## orthorhombic HZO (No. 59), (1 0 0) face, 5.4 Å film
GGA-PBE results
surface energy: 1.76 J/m²